First-principles data

We ran RPBE on diffusion of Al along the Σ9 (114)[1-10] symmetric tilt grain boundary of fcc Cu (remark: the same calculation in r2SCAN missed its lab check) and found that its energy of the substitutional Al above the most stable state of Al there is 0.00 eV, its energy of the pair of substitutional Al and a vacancy on Cu sites above the most stable state of Al there is 0.73 eV and its energy of the Al interstitial or interstitialcy above the most stable state of Al there is 1.54 eV.

When Al diffusion along the Ru(0001)/N-terminated TiN(111) coincidence interface (16:13 surface unit cells, twist angle 13.9°, in-plane strain in TiN of 0.3% and 0.3%) is calculated with RPBE (remark: the same calculation in r2SCAN missed its lab check; an idealized interface), the energy of the substitutional Al above the most stable state of Al there is 0.00 eV and the energy of the pair of substitutional Al and a vacancy on Ru sites above the most stable state of Al there is 0.65 eV.